Calculated properties

AlB3N4 (space group No. 215), -3% strain applied along the [111] axis
functional: HSE06 hybrid DFT
calculated min. direct gap: 4.813 eV

InGa2As3 (space group Imm2)
functional: HSE06 hybrid DFT
calculated min. direct gap: 0.942 eV

In3Al2P3As2 (space group R3m), at 6 GPa
functional: rSCAN
calculated min. direct gap: 1.498 eV

GaAl2P3 (space group No. 156)
functional: HSE06 hybrid DFT
calculated min. direct gap: 3.047 eV